Computed values

Crystal; Symmetry; Functional; Result
Ru4Ta5V; P4/mmm, #123; DFT-r2SCAN; "stiffness coefficient c11 414 GPa; stiffness coefficient c12 166 GPa; stiffness coefficient c13 196 GPa; stiffness coefficient c33 325 GPa; stiffness coefficient c44 85.5 GPa; stiffness coefficient c66 89.9 GPa"
Ni3AgO; Pm-3m; DFT-r2SCAN; "stiffness coefficient c11 245 GPa; stiffness coefficient c12 112 GPa; stiffness coefficient c44 54.7 GPa"
iron digermanide (FeGe2); C2/m, #12; DFT-r2SCAN; stiffness coefficient c46 7.3 GPa
LaS3Y2; Immm, #71; DFT-r2SCAN; "stiffness coefficient c11 153 GPa; stiffness coefficient c12 27.5 GPa; stiffness coefficient c13 101 GPa; stiffness coefficient c22 223 GPa; stiffness coefficient c23 29.6 GPa; stiffness coefficient c33 154 GPa"
Sr4Mg3Pd2; C2/m; DFT-r2SCAN; "stiffness coefficient c44 15.2 GPa; stiffness coefficient c55 11.0 GPa; stiffness coefficient c66 20.1 GPa; stiffness coefficient c15 -2.5 GPa; stiffness coefficient c25 -3.0 GPa; stiffness coefficient c35 4.1 GPa"
BaInNdO4; P2_1/c, #14; DFT-r2SCAN; "stiffness coefficient c44 43.6 GPa; stiffness coefficient c55 56.6 GPa; stiffness coefficient c66 33.5 GPa; stiffness coefficient c15 -4.1 GPa; stiffness coefficient c25 3.8 GPa; stiffness coefficient c35 16.8 GPa"
MgO6RhY2; P2_1/c, #14; DFT-r2SCAN; "stiffness coefficient c11 267 GPa; stiffness coefficient c12 152 GPa; stiffness coefficient c13 107 GPa; stiffness coefficient c22 309 GPa; stiffness coefficient c23 128 GPa; stiffness coefficient c33 274 GPa"
Ca2Cu3Mg; R-3m, #166; DFT-r2SCAN; "stiffness coefficient c11 88.8 GPa; stiffness coefficient c12 33.4 GPa; stiffness coefficient c13 37.2 GPa; stiffness coefficient c33 93.8 GPa; stiffness coefficient c44 22.0 GPa; stiffness coefficient c14 3.8 GPa"
hexavanadium tridecaoxide (V6O13); Fmmm, #69; r2SCAN+U; "stiffness coefficient c44 51.4 GPa; stiffness coefficient c55 66.4 GPa; stiffness coefficient c66 54.0 GPa"
Ge2Ir; Fm-3m, #225; DFT-r2SCAN; "stiffness coefficient c11 187 GPa; stiffness coefficient c12 143 GPa; stiffness coefficient c44 27.4 GPa"
B2Cs2Ga2O7; P2_1/c, #14; DFT-r2SCAN; "stiffness coefficient c44 23.3 GPa; stiffness coefficient c55 15.9 GPa; stiffness coefficient c66 21.1 GPa; stiffness coefficient c15 4.1 GPa; stiffness coefficient c25 -3.2 GPa; stiffness coefficient c35 5.2 GPa"
CuRuSc2; P4/mmm, #123; DFT-r2SCAN; "stiffness coefficient c11 210 GPa; stiffness coefficient c12 74.4 GPa; stiffness coefficient c13 80.5 GPa; stiffness coefficient c33 156 GPa; stiffness coefficient c44 52.1 GPa; stiffness coefficient c66 41.8 GPa"
Bi11Co2O20; P1, #1; r2SCAN+U; "stiffness coefficient c24 -4.7 GPa; stiffness coefficient c25 -2.0 GPa; stiffness coefficient c26 0.5 GPa; stiffness coefficient c34 -4.8 GPa; stiffness coefficient c35 2.3 GPa; stiffness coefficient c36 -10.8 GPa"
AlPd6Zn; P4/mmm, #123; DFT-r2SCAN; "stiffness coefficient c11 200 GPa; stiffness coefficient c12 164 GPa; stiffness coefficient c13 163 GPa; stiffness coefficient c33 201 GPa; stiffness coefficient c44 72.2 GPa; stiffness coefficient c66 72.8 GPa"
Se4SnTi; P2/m, #10; r2SCAN+rVV10; "stiffness coefficient c11 98.9 GPa; stiffness coefficient c12 30.3 GPa; stiffness coefficient c13 18.9 GPa; stiffness coefficient c22 95.0 GPa; stiffness coefficient c23 20.2 GPa; stiffness coefficient c33 29.5 GPa"
CaLa2O6Rh; P2_1/c, #14; DFT-r2SCAN; "stiffness coefficient c11 221 GPa; stiffness coefficient c12 144 GPa; stiffness coefficient c13 95.9 GPa; stiffness coefficient c22 216 GPa; stiffness coefficient c23 94.5 GPa; stiffness coefficient c33 242 GPa"